Crystal & Space group & Theory & Remark & Result \\
\hline
Ba$_{3}$Ga$_{3}$N$_{5}$ & C2/c, #15 & HSE06 & - & calculated lowest direct bandgap 2.60 eV; calculated band gap including spin-orbit coupling 2.55 eV \\
C$_{4}$H$_{10}$TeS$_{2}$Br$_{4}$ & P1, #1 & HSE06 & - & calculated lowest direct bandgap 2.99 eV; calculated band gap including spin-orbit coupling 2.64 eV; calculated SOC-corrected minimum direct gap 2.74 eV \\
K$_{3}$TlBr$_{6}$ & P2$_{1}$/c, #14 & r2SCAN+rVV10 & - & calculated lowest direct bandgap 2.27 eV; calculated band gap including spin-orbit coupling 2.15 eV \\
CsRb2K(TeO3)2 & P321 & r2SCAN & - & calculated lowest direct bandgap 4.03 eV; calculated band gap including spin-orbit coupling 3.84 eV \\
KTlSe & P21/m & HSE06 & - & calculated lowest direct bandgap 2.19 eV; calculated band gap including spin-orbit coupling 1.90 eV; calculated SOC-corrected minimum direct gap 2.09 eV \\
Ca$_{2}$IrO$_{4}$ & Cmmm, #65 & HSE06 & - & calculated lowest direct bandgap 1.37 eV \\
Sr$_{2}$Eu(PO$_{4}$)$_{2}$ & R$\bar{3}$m, #166 & HSE06 & - & calculated lowest direct bandgap 3.42 eV \\
K2ScNpS4 & P2/m & r2SCAN+rVV10 & - & calculated lowest direct bandgap 0.15 eV; calculated band gap including spin-orbit coupling 0.00 eV \\
AlSiPS & P3m1 & HSE06 & - & calculated lowest direct bandgap 2.75 eV; calculated band gap including spin-orbit coupling 1.70 eV \\
CaCuN & Cmcm, #63 & HSE06 & - & calculated lowest direct bandgap 1.47 eV; calculated band gap including spin-orbit coupling 1.36 eV \\
Pr$_{2}$Cu$_{2}$O$_{5}$ & Pbam, #55 & HSE06 & 4f levels left out & calculated lowest direct bandgap 3.34 eV \\
ZnNi$_{3}$(P$_{2}$O$_{7}$)$_{2}$ & P2$_{1}$/c, #14 & HSE06 & - & calculated lowest direct bandgap 5.32 eV \\